formula, space group, theory, remark, result
PdV8, "I4/mmm, No. 139", PBEsol, without LO-TO splitting, ω_max(Γ) 332 cm^-1
CdNa2SSe3Sn, "P1, No. 1", r²SCAN, -, directionally averaged hole effective mass (harmonic mean) 0.619 m_0; maximum phonon frequency at Γ (simulation cell) 334.0 cm^-1; mixing energy relative to Na2CdSnS4 and Na2CdSnSe4 in the I-4 structure 0.851 meV per atom